At the HSE06 level, AgSbS (C2/m) shows a volume of 25 Å³/atom.